Calculated properties

Compound; Space group; Case; Method; Remark; Result
K3InAs2; Ibam; H_i center; r2SCAN+rVV10, against HSE06's band edges; -; "deepest defect level measured from the nearest band edge 0.26 eV; donor transition level below the conduction band minimum 0.26 eV; acceptor ionisation energy (EA − EV) 1.03 eV; defect formation energy of interstitial hydrogen in the +1 charge state for EF at the top of the valence band 0.23 eV"
CuAu-ordered InAlAs2; -; Cu_Al center; r2SCAN+rVV10, against HSE06's band edges; -; deepest defect level measured from the nearest band edge 0.68 eV
rhombohedral C60 polymer (C); -; Ga_C center; r2SCAN+rVV10, against HSE06's band edges; -; deepest defect level measured from the nearest band edge 0.11 eV
InGa3O6; P-1; Cu_i center; r2SCAN, against HSE06's band edges; -; deepest defect level measured from the nearest band edge 1.42 eV
Bi2O2(SO4); C2/c; interstitial H; r2SCAN+rVV10, against HSE06's band edges; -; "deepest defect level measured from the nearest band edge 0.92 eV; donor transition level below the conduction band minimum 0.92 eV; acceptor ionisation energy (EA − EV) 3.12 eV; defect formation energy of interstitial hydrogen in the +1 charge state for EF at the top of the valence band -1.26 eV"
Zr5Ti7O24; Pc; B_i center; r2SCAN, against HSE06's band edges; -; deepest defect level measured from the nearest band edge 1.09 eV
Sc2Te3; Fddd; H_i center; r2SCAN+rVV10, against HSE06's band edges; -; "deepest defect level measured from the nearest band edge 0.29 eV; donor transition level below the conduction band minimum 0.29 eV; acceptor ionisation energy (EA − EV) 0.31 eV; defect formation energy of interstitial hydrogen in the +1 charge state for EF at the top of the valence band 1.47 eV"
Ge4SeS3; P-1; Ag_Ge center; r2SCAN+rVV10, against HSE06's band edges; -; "deepest defect level measured from the nearest band edge 0.13 eV; peak emission energy Eem of the defect 1.04 eV; classical carrier capture barrier ΔEb 0.74 eV"
Ag2HgGeTe2Se2; C2; H_i center; a hydrogen-like model (on r2SCAN+rVV10's band mass); a hydrogen-like estimate; "deepest defect level measured from the nearest band edge 0.01 eV; donor transition level below the conduction band minimum 0.01 eV"
SnGeO4; Cmmm; Fe_i center; r2SCAN, against HSE06's band edges; -; deepest defect level measured from the nearest band edge 1.21 eV
SrSiO3; Pm-3m; B on Si's site; r2SCAN, against HSE06's band edges; -; "deepest defect level measured from the nearest band edge 1.12 eV; acceptor ionisation energy (EA − EV) 1.12 eV"
Ge2SeS; Pmc21; Ga_Ge center; r2SCAN+rVV10, against HSE06's band edges; -; "deepest defect level measured from the nearest band edge 0.51 eV; donor transition level below the conduction band minimum 1.16 eV; EA − EV of the dopant 0.51 eV"
Cd4TeSe3; Pmm2; Na_Cd center; r2SCAN+rVV10, against HSE06's band edges; -; "deepest defect level measured from the nearest band edge 0.35 eV; acceptor ionisation energy (EA − EV) 0.35 eV; classical carrier capture barrier ΔEb 0.27 eV; photon energy at the acceptor emission maximum 0.60 eV"
C2H6P2S6; P21/c; B_C center; r2SCAN+rVV10, against HSE06's band edges; -; "deepest defect level measured from the nearest band edge 1.27 eV; donor transition level below the conduction band minimum 1.71 eV; EA − EV of the dopant 1.27 eV"
Bi3SbTe6; R-3m; interstitial H; r2SCAN+rVV10, against HSE06's band edges; -; "deepest defect level measured from the nearest band edge 0.09 eV; donor transition level below the conduction band minimum 0.09 eV; acceptor ionisation energy (EA − EV) 0.63 eV; defect formation energy of interstitial hydrogen in the +1 charge state for EF at the top of the valence band 1.18 eV"
Zn2GaO2N; Cmc21; Co_i center; r2SCAN, against HSE06's band edges; -; deepest defect level measured from the nearest band edge 1.03 eV
CO2; Pa-3; N_O center; r2SCAN+rVV10, against HSE06's band edges; relaxed again to a volume 8% smaller than its try's; "deepest defect level measured from the nearest band edge 3.97 eV; donor transition level below the conduction band minimum 8.13 eV; acceptor ionisation energy (EA − EV) 4.77 eV; classical carrier capture barrier ΔEb 8.67 eV; photon energy at the acceptor emission maximum 4.25 eV"
Lu2Mo4O15; P21/c; Si_i center; r2SCAN, against HSE06's band edges; -; deepest defect level measured from the nearest band edge 2.28 eV
MgTa2N4; Cmcm; Cu_i center; r2SCAN, against HSE06's band edges; -; deepest defect level measured from the nearest band edge 0.25 eV
Ga4As3P; P-43m; Cu_Ga center; r2SCAN, against HSE06's band edges; -; deepest defect level measured from the nearest band edge 0.66 eV
ZrMoO5; C2/c; interstitial Mg; r2SCAN, against HSE06's band edges; -; deepest defect level measured from the nearest band edge 1.07 eV
AgCuGa2O4; P-6m2; interstitial B; r2SCAN, against HSE06's band edges; -; deepest defect level measured from the nearest band edge 0.50 eV
Ga7AlP8; F-43m; Cu_Ga center; r2SCAN, against HSE06's band edges; -; deepest defect level measured from the nearest band edge 1.13 eV
Ag2CdSiTe2Se2; C2; H_i center; r2SCAN+rVV10, against HSE06's band edges; -; "deepest defect level measured from the nearest band edge 0.66 eV; donor transition level below the conduction band minimum 0.66 eV; acceptor ionisation energy (EA − EV) 0.67 eV; defect formation energy of interstitial hydrogen in the +1 charge state for EF at the top of the valence band 0.96 eV"